Calculations on a GeLaNNi2(100) slab [Cmcm] (5.5 Å film) with PBEsol yield a density of states N(E) averaged over approximately EF ± 0.2 eV of 0.875 states/eV per atom.

Calculations on an ordered SrMg0.8Zn0.2(101) slab [P4/mmm] (8.0 Å film) with HSE06 (remark: doubtful) yield a density of states N(E) averaged over approximately EF ± 0.2 eV of 1.029 states/eV per atom.

Calculations on Ni2Si [Fm-3m] with HSE06 yield a density of states N(E) averaged over approximately EF ± 0.2 eV of 0.508 states/eV per atom and a mean Fermi velocity ⟨vF⟩ of 6.488 10⁵ m/s.

Calculations on a NSc2Sn2Ti2(001) slab [I4/mmm] (14.7 Å film) with r²SCAN yield a density of states N(E) averaged over approximately EF ± 0.2 eV of 0.714 states/eV per atom.

Calculations on a Ru4VZr5(110) slab [P4/mmm] (9.1 Å film) with PBEsol (remark: doubtful) yield a density of states N(E) averaged over approximately EF ± 0.2 eV of 0.813 states/eV per atom, a degree of spin polarisation around EF of -0.10 % and a largest local magnetic moment (spin contribution) of 1.528 Bohr magnetons.

Calculations on a CHf2Mg(11-20) slab [R3m] (4.9 Å film) with BEEF-vdW yield a density of states N(E) averaged over approximately EF ± 0.2 eV of 1.043 states/eV per atom.

With PBEsol+SOC, we obtain for the (110) surface of Ta2VFe [P4/mmm] (6.5 Å film) a density of states N(E) averaged over approximately EF ± 0.2 eV of 1.331 states/eV per atom, a largest local magnetic moment (spin contribution) of 0.940 Bohr magnetons and a largest orbital moment magnitude on any atom of 0.061 Bohr magnetons.

Calculations on the (11-20) surface of Sc2TeSe [P-6m2] (7.7 Å film) with r²SCAN yield a density of states N(E) averaged over approximately EF ± 0.2 eV of 0.756 states/eV per atom.

Calculations on the (110) surface of Nb5S2 [I4/mmm] (7.1 Å film) with BLYP yield a density of states N(E) averaged over approximately EF ± 0.2 eV of 1.026 states/eV per atom.

With HISS, we obtain for ScSe2Y [P-3m1] a density of states N(E) averaged over approximately EF ± 0.2 eV of 0.438 states/eV per atom and a mean Fermi velocity ⟨vF⟩ of 5.090 10⁵ m/s.

Calculations on an In5NiRh4(110) slab [P4/mmm] (4.4 Å film) with r²SCAN yield a density of states N(E) averaged over approximately EF ± 0.2 eV of 0.584 states/eV per atom.

Calculations on an Al7Ga5(100) slab [C2/m] (19.7 Å film) with vdW-DF-cx (remark: doubtful) yield a density of states N(E) averaged over approximately EF ± 0.2 eV of 0.384 states/eV per atom.

Calculations on a Ni2SnU2(100) slab [P4/mbm] (13.3 Å film) with PBEsol yield a density of states N(E) averaged over approximately EF ± 0.2 eV of 1.819 states/eV per atom, a degree of spin polarisation around EF of 47.01 % and a largest local magnetic moment (spin contribution) of 1.172 Bohr magnetons.

With PBEsol, we obtain for the (101) surface of Pd2AgCu3 [P4/mmm] (11.4 Å film) a density of states N(E) averaged over approximately EF ± 0.2 eV of 0.314 states/eV per atom.

Calculations on Mo8Ti [I4/mmm] with HISS yield a density of states N(E) averaged over approximately EF ± 0.2 eV of 0.348 states/eV per atom.

With r²SCAN, we obtain for an Au6Cu5Ni(001) slab [Immm] (17.9 Å film) a density of states N(E) averaged over approximately EF ± 0.2 eV of 0.332 states/eV per atom.

With HSE06, we obtain for a CrMo4W4(100) slab [Fmmm] (8.8 Å film) (remark: doubtful) a density of states N(E) averaged over approximately EF ± 0.2 eV of 0.641 states/eV per atom.

With HSE06, we obtain for Nb3TiC2Ge2 [P3m1] a density of states N(E) averaged over approximately EF ± 0.2 eV of 0.390 states/eV per atom.

With r²SCAN+SOC, we obtain for a PtRu6Ta5(010) slab [Immm] (10.2 Å film) a density of states N(E) averaged over approximately EF ± 0.2 eV of 0.540 states/eV per atom.

Calculations on an AlPdSr2(11-20) slab [R3m] (13.1 Å film) with HSE03 yield a density of states N(E) averaged over approximately EF ± 0.2 eV of 0.727 states/eV per atom.

Calculations on Zr4WZn3 [P4/mmm] with HSEsol yield a density of states N(E) averaged over approximately EF ± 0.2 eV of 0.507 states/eV per atom.

With r²SCAN, we obtain for a CrRhTi2(110) slab [P4/mmm] (10.6 Å film) a density of states N(E) averaged over approximately EF ± 0.2 eV of 0.672 states/eV per atom, a degree of spin polarisation around EF of -54.89 % and a largest local magnetic moment (spin contribution) of 3.233 Bohr magnetons.

With PBEsol, we obtain for a CoFe3Mn(010) slab [Imm2] (3.5 Å film) a density of states N(E) averaged over approximately EF ± 0.2 eV of 1.136 states/eV per atom, a degree of spin polarisation around EF of -40.62 % and a largest local magnetic moment (spin contribution) of 3.101 Bohr magnetons.

With WC, we obtain for an ordered Sn0.4Si0.2Ge0.4(010) slab [C2/m] (7.6 Å film) a density of states N(E) averaged over approximately EF ± 0.2 eV of 0.498 states/eV per atom.